| Formula | Symmetry | Theory | Calculated lowest direct band-gap energy E<sub>dir</sub> [eV] |
|---|---|---|---|
| delafossite CuAlO<sub>2</sub> | R-3m, no. 166 | DFT-PBEsol | 2.538 |